Simulation summary

fcc Ir(111) / 4 atomic planes of CsCl-type NiAl(110) / fcc Ir(111) junction, listed from the bottom up, matched at 13:7:13 surface cells, strained by up to 1.8%, close-packed rows parallel, the two leads twinned by LAK + Landauer transport (remark: the same calculation in r2SCAN missed its lab check on sharp joins of pure metals; an idealized interface) → resistance-area product 1.33 fΩ m², mean electron reflectance 71.3 %, areal Landauer conductance 0.5372 ×10¹⁵ S/m²
amorphous In-Ga-Zn oxide (In:Ga:Zn = 2:1:1), O atom (bonded to 4 In at 2.15 to 2.45 Å), defect-free, quenched sample 4 by r²SCAN with semicore states (remark: such values missed their lab check; a learned potential made the glass) → C_Q(¹⁷O) 2.73 MHz
gaseous SnH2(py), py: pyridine by PBE0-D3(BJ) → R(Sn-H), central atom-ligand 1.781 Å, R(Sn-N), central atom-ligand 2.349 Å, partial charge on the central Sn from IAO population analysis 0.14 e, Bader charge of the central Sn atom 0.80 e
isolated neutral He–Sb atom pair, state: lowest found, energy reference: free atoms by scalar-relativistic PBE0 (remark: not checked against measurements) → interaction potential at an internuclear distance of 0.1 Å 6847.1 eV, interaction potential at an internuclear distance of 0.125 Å 4729.1 eV, interaction potential at an internuclear distance of 0.15 Å 3449.4 eV, interaction potential at an internuclear distance of 0.2 Å 2057.3 eV, interaction potential at an internuclear distance of 0.25 Å 1331.4 eV, interaction potential at an internuclear distance of 0.3 Å 892.4 eV
interstitial hydrogen near the interface between amorphous Al2O3 and the underlying amorphous In3GaZn2O8, 2.8 Å inside a-In3GaZn2O8 from interface 1, coordinated by 1 O (q = +1) or by 1 In and 1 Zn (q = -1) by DFT-r2SCAN (remark: one site in one model; one charge is only metastable; its depth differs with its charge; the same calculation in HSE06 missed its lab check) → Fermi level above the amorphous In3GaZn2O8 VBM at which charge states +1 and 0 have equal formation energy 3.83 eV, Fermi level above the amorphous In3GaZn2O8 VBM at which charge states +1 and -1 have equal formation energy 2.22 eV
silicon (100) surface in the 2×1 reconstruction with one chlorine atom at each end of every dimer, etch step (*O)(*Si)(*SiCl)SiCl + Cl2(g) → (*O)(*Si)SiCl2 + *SiCl2 (Cl2 breaking the Si-Si dimer bond; O inserted in one of its back bonds), cell area 1.18 nm² by HSE06-D3(BJ)//r²SCAN+rVV10 (remark: not checked against measurements; the molecule's second half may instead land elsewhere or escape) → ΔE (separated reactants → product) -2.28 eV
gaseous SrO, name: strontium monoxide by ωB97M-V without VV10//ωB97X-D3(BJ) → dipole moment 9.81 D
N5 Nb4 (#87) by RPBE//rev-vdW-DF2 (remark: not checked against measurements) → harmonic formation free energy at 200 °C relative to solid Nb and gaseous N2 at 1 bar -0.618 eV per atom, harmonic formation free energy at 300 °C relative to solid Nb and gaseous N2 at 1 bar -0.566 eV per atom, harmonic formation free energy at 400 °C relative to solid Nb and gaseous N2 at 1 bar -0.515 eV per atom
hydrogen-passivated Si0.5Ge0.5(100)-2×1 surface (one H on each dimer atom), N atom (in C6H18N3Zr; bonded to 2 C and Zr; one of 3 alike) of the adsorbed product of the step Si-H* + Zr(NMe2)4 → Si-Zr(NMe2)3* + HNMe2, at a coverage of 0.82/nm² by r²SCAN on r²SCAN+rVV10 geometries (remark: one random arrangement of the alloy; the product may have lower forms) → ground-state Bader charge of N -1.30 e, Bader charge of N with the core hole (hole charge included) -1.21 e, number of electrons gained by the adsorbate on core-hole formation from Bader analysis, which overestimates the charge transfer 0.21, initial-state N 1s CLS range over like atoms (max − min) 0.06 eV
gas-phase dissociation SnMe3(NC4H8)⁻ → SnMe3 + NC4H8⁻, ligand: pyrrolidino by ωB97M-V//ωB97X-D3(BJ) (remark: not checked against measurements; the ion is at best metastable) → dissociation energy at 0 K 1.71 eV
AlH(CH3)I adsorbed on Al/Sc-terminated Al3Sc(111) by r²SCAN+rVV10//rev-vdW-DF2 (remark: the same calculation in rev-vdW-DF2 missed its lab check; some starts fell apart, so it may be short-lived) → Ead (negative = bound) -2.07 eV, formation energy relative to Al(s), CH4(g), HI(g) and H2(g) -1.90 eV
Co (cobalt) (#194), (11-26)-oriented surface, miscut from (0001), without reconstruction by RPBE on rescaled PBEsol geometries (remark: not checked against measurements) → surface energy σ 2.3 J/m^2 [lab value: Co (Fm-3m): mean surface energy = 2.282 J/m² (high temperature, near melting point)]
reaction SOCl(g) → SO(g) + Cl(g) by CCSD(T)//ωB97X-D3(BJ) (remark: not checked against measurements) → bond dissociation energy at 0 K 2.26 eV
non-crystalline In–Ga–Zn oxide with [In]:[Ga]:[Zn] = 1:1:2, O atom (bonded to 1 In, 1 Ga and 2 Zn; 2.84 Å from the defect) at interstitial H (charge -1; as H on metal; nearest metals Zn at 1.7 Å, In at 1.9 Å, Zn at 2.3 Å, Zn at 2.9 Å and Ga at 3.1 Å) by DFT-r2SCAN (remark: such values missed their lab check; a learned potential made the glass; usually not the lowest form at this charge; includes a lasting rearrangement of the glass) → C_Q(¹⁷O) 2.74 MHz, EFG asymmetry parameter η 0.10
one CH4 molecule on free-standing graphene with a ten-atom hole (two fused rings) whose 8 rim atoms each carry one H by transition-state theory on HSE06-D3(BJ) on r²SCAN+rVV10 geometries (remark: not checked against measurements; rough, by a factor of ten or more; no tunnelling) → per-pore rate of crossing the membrane barrier as log₁₀(r/s⁻¹), from the free gas at 25 °C and 1 bar -3.9, per-pore rate of crossing the membrane barrier as log₁₀(r/s⁻¹), from the free gas at 400 °C and 1 bar 2.1
*SiCl2F → *SiClF + *Cl on the Co/Si-terminated CoSi(100) facet by harmonic transition-state theory on rev-vdW-DF2 (remark: this method missed its lab check on barriers) → log10 kf(200 °C) in s⁻¹ 11.3, log10 kf(300 °C) in s⁻¹ 11.6, log10 kf(400 °C) in s⁻¹ 11.8, log₁₀(k_−1/s⁻¹), reverse step, per site with θ = 1 for each reacting adsorbate, T = 300 °C 13.0
O vacancy near the interface of HfO2/SiO2 on the (110) surface of Si, in amorphous HfO2, 2.9 Å from the first SiO2/HfO2 interface (interface 2), site coordinated by 4 Hf by HISS (remark: one site in one model; shallow levels aren't counted; the defect moves or rebonds away from this site; a lower structure may be missing) → single stable charge state over the full range of EF in the Si gap 2 e
Si(001)–SiO2 interface model 3, Si atom (bonded to 1 H at 1.47 Å, 2 O at 1.62 to 1.76 Å and 1 Si at 2.31 Å; bonded to the added H; 0.2 Å into the Si from the interface) at interstitial H (charge +1; 0.5 Å into the amorphous SiO2 from the interface) in a stack by HSE06 ΔSCF (remark: atoms' shifts narrowly missed their lab check; one small model of the interface; includes a wider rearrangement of the stack; the frozen core made Si's shifts 12% too large in test molecules) → Si 2p core-level shift relative to the mean binding energy inside defect-free Si 2.83 eV
non-crystalline In–Ga–Zn oxide with [In]:[Ga]:[Zn] = 5:1:3, O atom (bonded to 3 In and 1 Zn at 2.07 to 2.29 Å), pristine structure from quench run 2 by DFT-r2SCAN (remark: such values missed their lab check; a learned potential made the glass) → C_Q(¹⁷O) 2.55 MHz, EFG asymmetry parameter η 0.53
gaseous MoCl(CO)5⁻, singlet, anion of: pentacarbonylchloromolybdenum by ωB97X-D3(BJ) → zero-point energy correction 1.148 eV
wurtzite ZnO (P63mc), F on O's site next to N on O's site, charge 0, Cs symmetry, local vibrational mode: the 4th highest of 4, mostly of atoms other than the defect's N and F, in a phonon gap by DFT-r2SCAN (remark: its lab check passed, but had no case like this) → harmonic wavenumber ν̃ 279 1/cm
O-loss channel forming TeBr2⁻ in DEA to gaseous TeOBr2 by r²SCAN-D4//ωB97X-D3(BJ) (remark: not checked against measurements) → thermochemical threshold at 0 K 0.99 eV
amorphous In-Ga-Zn oxide (In:Ga:Zn = 3:1:1), O atom (bonded to 4 In; 3.44 Å from the defect) at interstitial H (charge -1; as a hydroxyl; nearest metals In at 2.5 Å, In at 2.6 Å, In at 2.7 Å, Zn at 2.8 Å and In at 2.8 Å) by HSE06 on r²SCAN geometries (remark: such values missed their lab check; a learned potential made the glass; metals trap two of the electrons, and in HSE06 such forms are almost never as stable as charge +1; includes a lasting rearrangement of the glass) → C_Q(¹⁷O) 3.40 MHz
the Σ3 (55-1)/(117)[1-10] asymmetric tilt grain boundary in fcc Cu by DFT-r2SCAN (remark: not checked against measurements) → work of separation per unit area 3.10 J/m^2